First-principles data

compound & space group & case & functional & remark & result & experiment \\
\hline
TaBiSr₂O₆ & Fm-3m & - & GGA-PBEsol & - & theoretical minimum direct band gap 2.140 eV & - \\
MgLiRbSe₂ & I-4m2 & - & TM & - & harmonic mean of the directional hole effective masses 1.076 m_e & - \\
Ca₃SSe₂ & Immm & - & r²SCAN & - & direction-averaged optical dielectric constant 4.920; n∞ (orientational average) 2.218 & - \\
AlCuRh₂ & P4/mmm & - & GGA-PBEsol & - & compression modulus 218 GPa & - \\
In₂La₃ & Immm & - & HSE & without LO-TO splitting & ω_max(Γ) 148 1/cm & - \\
Sr2AuN & R-3m & - & HSE & - & theoretical E_gap 1.22 eV & - \\
B20 manganese monogermanide & - & at 15 GPa & GGA-PBEsol & - & magnetic moment 0.49 Bohr magnetons per atom & MnGe (B20, P213) at ambient pressure: saturation moment per atom = 0.95 μB (in a saturating field, 5 K, approximate; field-induced technical saturation above about 13 T, helimagnet, magnetization curves) \\
hexagonal diamond Si & P63/mmc & -0.5% uniaxial strain along [0001] & HSE12 & - & frequency of the lowest Γ-point optical mode (negative values denote imaginary frequencies) 109.9 1/cm & - \\
Ga₂CuLiSe₂S₂ & C2 & - & DD-RSH-CAM & - & theoretical minimum direct band gap 3.149 eV & - \\
TiHfN₂S & I4mm & (001) biaxial strain, ε = -0.5% & PET-OMAD-S (machine-learned potential) & without LO-TO splitting & ω_max(Γ) 668 1/cm & - \\
Y₃MgN & Pm-3m & (001) biaxial strain, ε = +1.5% & r²SCAN & - & calculated density 4.282 g/cm3; avg. NN distance rNN 2.646 Å; shortest center-to-vertex distance in the Mg coordination polyhedron 3.456 Å; d_max from Mg to its first coordination shell 3.502 Å; out-of-plane strain ε⊥ for the (001) orientation -1.180 % & - \\
RbSrCaO6I & R3 & - & r2SCAN+D4 & - & direction-averaged optical dielectric constant 3.032; n∞ (orientational average) 1.741; optical birefringence (extraordinary minus ordinary) 0.024 & - \\
Sn₂Ag₄S₂TeSe₃ & P1 & - & r²SCAN & - & mean separation ⟨d⟩ between tellurium and its 4 closest neighbors 2.766 Å & - \\
PbK₂F₂Cl₂ & I4/mmm & - & r²SCAN & without LO-TO splitting & ω_max(Γ) 209 1/cm & - \\
TiGeO₄ & I-4m2 & (110)-plane biaxial strain: -3.6%, cell clamped out of plane & GGA-PBEsol & - & mean in-plane stress (negative in compression) -17.30 GPa & - \\
Ga₂Ag₃Sr & P6/mmm & fixed SrPt₃Ga₂ cell & r²SCAN & doubtful & basal-plane Drude plasma energy ħω_p 4.868 eV & - \\
niobium diboride & P6₃/mmc & - & GGA-PBEsol & - & density of states within about 0.4 eV of the Fermi energy 0.130 states/eV per atom & - \\
TiBaLi₂O₄ & I-42m & - & MGGAC & - & harmonic mean of the directional hole effective masses 1.415 m_e & - \\
SrS4 & P2/m & - & HSE & doubtful: it relaxed to a cell whose proportions differ from the given one's by over 8% & density of states within about 0.2 eV of the Fermi energy 0.287 states/eV per atom & - \\
SrMgPdGe2 & I-4m2 & +1.5% shear strain between [100] and [001] & mBEEF & doubtful: the cell may not be fully relaxed & density of states within about 0.2 eV of the Fermi energy 0.331 states/eV per atom; strain energy Es 4.579 meV atom⁻¹; shear component of the stress tensor 0.704 GPa & - \\
ordered Al₀.₅Ga₀.₅N & P4/mmm & - & GGA-PBEsol & - & average lattice thermal conductivity at 300 K 25.43 W m⁻¹ K⁻¹; κL perpendicular to c at 300 K 27.13 W m⁻¹ K⁻¹; lattice contribution to the c-axis thermal conductivity at 300 K 22.04 W m⁻¹ K⁻¹; direction-averaged lattice contribution to the thermal conductivity at 300 K with every element isotopically pure 25.58 W m⁻¹ K⁻¹ & - \\
WMoPtAl & F-43m & - & GGA-PBEsol & - & compression modulus 246 GPa & - \\
MoW₂Nb₃ & P2/m & - & GGA-PBEsol & - & density of states within about 0.2 eV of the Fermi energy 0.591 states/eV per atom; Hill-averaged shear modulus GH 88.93 GPa; Hill Young's modulus EH 237.6 GPa; ν_VRH 0.336; polycrystalline longitudinal elastic wave velocity vl 5.365 km/s; transverse sound velocity vt of the polycrystalline aggregate 2.666 km/s & - \\
Ga₃Y₆Mg₂Si & I4mm & - & SevenNet-l3i5 (machine-learned potential) & - & V/N 24.2 Å³ per atom & - \\